Calculated properties

| Compound | Symmetry | Case | Theory | Remark | Result |
|---|---|---|---|---|---|
| the reaction Ta(N(CH3)2)(NH)* → Ta(N(CH3)2)N* + H* on N-terminated ε-TaN(10-11) | - | - | rev-vdW-DF2 | this method puts whole depositions too far uphill | ΔE_rxn (species adsorbed separately) -0.80 eV |
| bare ruthenium(0001) | - | reaction CH3O3S* → CH3O2S* + O* at a full inhibitor layer of methanesulfonic acid (bound by MeSO3H → CH3SO3* + ½ H2; 5.7 per nm²), surface cell area 1.57 nm² | rev-vdW-DF2//r2SCAN+rVV10 | r2SCAN+rVV10 missed its lab check on layers' densities and losses | reaction barrier 1.50 eV |
| Li–Ca pair (neutral atoms, isolated) | - | head-on approach along the lowest potential curve found, at the stated c.m. energy | scalar-relativistic ωB97M-V | not checked against measurements | classical turning point at 1000 eV 0.2482 angstrom; classical turning point at 3000 eV 0.1319 angstrom |
| hydroxylated m-HfO2(-111) with 2.3 terminal and 2.3 bridging OH groups per nm² | - | reaction O-H* + AlEt3 → O-AlEt2* + C2H6 (first ligand exchange), 1.31 nm² supercell | transition-state theory on RPBE//r2SCAN+rVV10 | r2SCAN+rVV10 missed its lab check on barriers; other bonds change too | log10 k (s⁻¹) for barrier crossing from the adsorbed state, 100 °C 8.1; log10 k (s⁻¹) for barrier crossing from the adsorbed state, 200 °C 9.0; log10 k (s⁻¹) for barrier crossing from the adsorbed state, 300 °C 9.6; log10 k (s⁻¹) for barrier crossing from the adsorbed state, 400 °C 10.1 |
| GaN(0001), with three F for every four top Ga atoms | - | reaction GaCl2* + F* + SiCl4(g) → GaCl3* + SiFCl3(g) at a top Ga atom (originally bonded to 3 N and 3 F), 1.40 nm² supercell | r2SCAN+rVV10 | not checked against measurements; a state may be metastable; the polar slab has an unscreened field | reaction energy for uptake of the ligand -0.86 eV |
| InGaZnO4 in a low-density amorphous state at 5.24 g/cm³ | - | Ga atom (bonded to 4 O; 2.89 Å from the defect) at an O vacancy holding one H (charge +1; as H on metal; the missing O was bonded to 1 In, 1 Ga and 1 Zn; nearest metals Zn at 1.9 Å, In at 2.2 Å, Zn at 2.7 Å, Ga at 2.9 Å and In at 3.2 Å) | r2SCAN | such values missed their lab check; a learned potential made the glass | gallium-71 quadrupolar coupling C_Q 26.6 MHz; EFG asymmetry parameter η 0.53 |
| gas-phase reaction SiMe3Br → SiMe3 + Br | - | - | ωB97M(2)//PBE0-D3(BJ) | - | DH_298 (bond dissociation enthalpy) 425.1 kJ/mol |
| orthorhombic titanium silicide (TiSi) | Pnma | interstitial B (B_i) diffusion, in the direction of most rapid transport, [010] | RPBE + harmonic transition-state theory on rescaled r2SCAN geometries and vibrations | not checked against measurements; most of the impurity would be trapped at vacancies, so a measured diffusivity would be lower | common logarithm of the diffusion constant in m² s⁻¹ at 100 °C -29.0; common logarithm of the diffusion constant in m² s⁻¹ at 400 °C -19.0; common logarithm of the diffusion constant in m² s⁻¹ at 800 °C -14.3; diffusion activation energy Q (from the slope of the Arrhenius plot at 400 °C) 1.68 eV; log₁₀[D₀/(m² s⁻¹)] at 400 °C -6.4 |
| cubic Mo | Im-3m | substitutional-interstitial Al-C pair (Al on the Mo site), 2.22 Å pair in a 108-site cell, 4 host atoms common to both first shells, C–Mo coordination number 5 | RPBE on rescaled r2SCAN geometries | not checked against measurements; the interaction reaches far, so further shells and periodic images may matter | binding energy (positive for attraction) -0.293 eV |
| gas-phase ion-pair formation e⁻ + GaMe(OSiMe3) → GaMe⁺ + OSiMe3⁻ + e⁻ | - | - | ωB97M-V//ωB97X-D3(BJ) | not checked against measurements | thermochemical threshold E_th(0 K) 7.93 eV |
| the gas-phase reaction TaCl5 → TaCl4 + Cl | - | - | ωB97M-V//PBE0-D3(BJ) | - | DH_298 (bond dissociation enthalpy) 341.2 kJ/mol; Δ_rG (298 K, 1 bar) 297 kJ/mol; Δ_rG (500 K, 1 bar) 267 kJ/mol; Δ_rG (700 K, 1 bar) 237 kJ/mol |
| gaseous YCl3(C2H4) | - | name: trichloro(ethylene)yttrium | ωB97M-V//ωB97X-D3(BJ) | not checked against measurements | vertical IE 11.15 eV; E(neutral) − E(anion) with both at the neutral equilibrium geometry 0.85 eV; adiabatic EA 1.82 eV; VDE (anion) 2.74 eV |